{"compound": "K4(H6TeO6)(P4O12)·2H2O", "space_group": "C2/c", "method": "r²SCAN shifted to the HSE06 gap", "index of refraction at 589 nm along a principal axis tilted 43° from a": 1.54, "refractive index n_b at 589 nm": 1.55, "n (λ = 589 nm, E at 34° to c)": 1.56}
{"compound": "NaAgP₂O₆", "space_group": "#15", "method": "r²SCAN shifted to the HSE06 gap", "n (λ = 589 nm, E at 12° to c)": 1.65, "refractive index n_b at 589 nm": 1.67, "index of refraction at 589 nm along a principal axis tilted 18° from a": 1.68}
{"compound": "Ba₂AlH₇", "space_group": "#15", "method": "r²SCAN shifted to the HSE06 gap", "n (λ = 589 nm, E at 12° to c)": 2.01, "refractive index n_b at 589 nm": 2.03, "index of refraction at 589 nm along a principal axis tilted 13° from a": 2.05}
{"compound": "K₂Cu₂ThSe₄", "space_group": "#12", "method": "r²SCAN+rVV10 shifted to the HSE06 gap", "refractive index along c* at a wavelength of 589 nm": 2.56, "refractive index n_b at 589 nm": 2.74, "refractive index along the a axis at 589 nm": 2.88}
{"compound": "TlAlTe₂", "space_group": "#140", "method": "r²SCAN+rVV10 shifted to the HSE06 gap", "ordinary index n_o at 589 nm (E ⊥ c)": 3.79, "index of refraction along c at a wavelength of 589 nm": 3.71}
{"compound": "TaC10N2H10Cl4", "space_group": "C2/m", "method": "r²SCAN+rVV10 shifted to the HSE06 gap", "refractive index n_b at 589 nm": 1.77, "n (λ = 589 nm, E at 30° to c)": 1.92, "index of refraction at 589 nm along a principal axis tilted 56° from a": 2.56}
{"compound": "ternary skutterudite Co₂Sn₃Se₃", "method": "r²SCAN shifted to the HSE06 gap", "ordinary index n_o at 589 nm (E ⊥ c)": 5.26, "index of refraction along c at a wavelength of 589 nm": 5.03}
{"compound": "Rb₂TlVOF₅", "space_group": "#107", "method": "r²SCAN+U shifted to the HSE06 gap", "ordinary index n_o at 589 nm (E ⊥ c)": 1.61, "index of refraction along c at a wavelength of 589 nm": 1.75}
{"compound": "LaYS3", "space_group": "Pnma", "method": "r²SCAN shifted to the HSE06 gap", "refractive index along the a axis at 589 nm": 2.79, "refractive index n_b at 589 nm": 2.80, "index of refraction along c at a wavelength of 589 nm": 2.84}
{"compound": "Na3La5Cl18", "space_group": "P-6", "method": "r²SCAN+rVV10 shifted to the HSE06 gap", "ordinary index n_o at 589 nm (E ⊥ c)": 1.86, "index of refraction along c at a wavelength of 589 nm": 1.89}
{"compound": "ThAgPO", "space_group": "#129", "method": "r²SCAN shifted to the HSE06 gap", "ordinary index n_o at 589 nm (E ⊥ c)": 3.89, "index of refraction along c at a wavelength of 589 nm": 4.08}
{"compound": "WO(P2O7)", "space_group": "C2/m", "method": "r²SCAN+rVV10 shifted to the HSE06 gap", "principal refractive index at 589 nm (axis nearly normal to the ab plane)": 1.84, "refractive index n_b at 589 nm": 1.93, "index of refraction at 589 nm along a principal axis tilted 5° from a": 1.95}
{"compound": "TeS₇Br₂", "space_group": "#62", "method": "r²SCAN+rVV10 shifted to the HSE06 gap", "refractive index along the a axis at 589 nm": 2.45, "refractive index n_b at 589 nm": 2.61, "index of refraction along c at a wavelength of 589 nm": 2.88}
{"compound": "LiSr₂YTe₄", "space_group": "#10", "method": "r²SCAN shifted to the HSE06 gap with spin–orbit coupling", "n (λ = 589 nm, E at 44° to c)": 2.79, "refractive index n_b at 589 nm": 2.84, "index of refraction at 589 nm along a principal axis tilted 25° from a": 2.92}
{"compound": "La2CoO5", "space_group": "P1", "method": "r²SCAN+U shifted to the HSE06 gap", "index of refraction at 589 nm along a principal axis tilted 19° from a": 2.53, "principal refractive index at 589 nm (18° from b)": 2.54, "n (λ = 589 nm, E at 11° to c)": 2.73}
{"compound": "MgCoSnO₄", "space_group": "#74", "method": "r²SCAN+U shifted to the HSE06 gap", "refractive index along the a axis at 589 nm": 1.89, "refractive index n_b at 589 nm": 1.92, "index of refraction along c at a wavelength of 589 nm": 1.91}
{"compound": "Bi₂MgMnS₄Cl₂", "space_group": "#12", "method": "r²SCAN shifted to the HSE06 gap", "n (λ = 589 nm, E at 22° to c)": 2.57, "index of refraction at 589 nm along a principal axis tilted 22° from a": 2.94, "refractive index n_b at 589 nm": 2.98}
{"compound": "SeS", "space_group": "P212121", "method": "r²SCAN+rVV10 shifted to the HSE06 gap", "refractive index along the a axis at 589 nm": 3.07, "refractive index n_b at 589 nm": 2.94, "index of refraction along c at a wavelength of 589 nm": 2.69}
{"compound": "Cr(BF4)2", "space_group": "C2/c", "method": "r²SCAN+U shifted to the HSE06 gap", "n (λ = 589 nm, E at 25° to c)": 1.36, "refractive index n_b at 589 nm": 1.37, "index of refraction at 589 nm along a principal axis tilted 47° from a": 1.38}
{"compound": "Sn2Se3S", "space_group": "R-3m", "method": "r²SCAN+rVV10 shifted to the HSE06 gap", "ordinary index n_o at 589 nm (E ⊥ c)": 3.22, "index of refraction along c at a wavelength of 589 nm": 3.03}
{"compound": "BiMnBr₅", "space_group": "#15", "method": "r²SCAN+U+rVV10 shifted to the HSE06 gap", "refractive index n_b at 589 nm": 2.24, "index of refraction at 589 nm along a principal axis tilted 26° from a": 2.26, "n (λ = 589 nm, E at 54° to c)": 2.55}
{"compound": "Ni(C₂H₈N₂)(C₂O₄)", "space_group": "#12", "method": "r²SCAN+rVV10 shifted to the HSE06 gap", "refractive index (589 nm, nearly ⊥ bc plane)": 1.60, "refractive index n_b at 589 nm": 1.62, "n (λ = 589 nm, E at 4° to c)": 1.83}
{"compound": "Gd₆PuO₁₂", "space_group": "#148", "method": "r²SCAN shifted to the HSE06 gap", "ordinary index n_o at 589 nm (E ⊥ c)": 2.14, "index of refraction along c at a wavelength of 589 nm": 2.09}
{"compound": "C10H6O2S2", "space_group": "P21/c", "method": "r²SCAN+rVV10 shifted to the HSE06 gap", "n (λ = 589 nm, E at 26° to c)": 2.08, "index of refraction at 589 nm along a principal axis tilted 34° from a": 2.14, "refractive index n_b at 589 nm": 2.19}
{"compound": "KBiSn₂Br₈", "space_group": "#10", "method": "r²SCAN shifted to the HSE06 gap with spin–orbit coupling", "refractive index n_b at 589 nm": 2.51, "index of refraction at 589 nm along a principal axis tilted 38° from a": 2.92, "n (λ = 589 nm, E at 39° to c)": 3.16}
{"compound": "KBa₂PaSe₅", "space_group": "#71", "method": "r²SCAN+rVV10 shifted to the HSE06 gap", "refractive index along the a axis at 589 nm": 2.63, "refractive index n_b at 589 nm": 2.60, "index of refraction along c at a wavelength of 589 nm": 2.65}
{"compound": "Ag₂PbAlF₈", "space_group": "#2", "method": "r²SCAN shifted to the HSE06 gap", "n (λ = 589 nm, E at 5° to c)": 1.18, "index of refraction at 589 nm along a principal axis tilted 22° from a": 1.64, "principal refractive index at 589 nm (26° from b)": 1.78}
{"compound": "K₃NdV₂O₈", "space_group": "#11", "method": "r²SCAN shifted to the HSE06 gap", "refractive index n_b at 589 nm": 1.88, "index of refraction at 589 nm along a principal axis tilted 25° from a": 1.89, "n (λ = 589 nm, E at 24° to c)": 1.90}
{"compound": "Sr₅Ca₃Mn₅Ti₃O₂₄", "space_group": "#1", "method": "r²SCAN+U shifted to the HSE06 gap", "refractive index (589 nm, nearly ⊥ bc plane)": 2.63, "principal refractive index at 589 nm (axis nearly normal to the ab plane)": 2.71, "principal refractive index at 589 nm (5° from b)": 2.72}
{"compound": "Cs₂Y₂ZrSe₆", "space_group": "#12", "method": "r²SCAN+rVV10 shifted to the HSE06 gap", "refractive index along c* at a wavelength of 589 nm": 2.40, "refractive index along the a axis at 589 nm": 2.66, "refractive index n_b at 589 nm": 2.67}
{"compound": "SrLaON", "space_group": "#123", "method": "r²SCAN shifted to the HSE06 gap", "ordinary index n_o at 589 nm (E ⊥ c)": 2.72, "index of refraction along c at a wavelength of 589 nm": 2.24}
{"compound": "HgVSbCl6", "space_group": "P312", "method": "r²SCAN+U+rVV10 shifted to the HSE06 gap", "ordinary index n_o at 589 nm (E ⊥ c)": 1.83, "index of refraction along c at a wavelength of 589 nm": 1.82}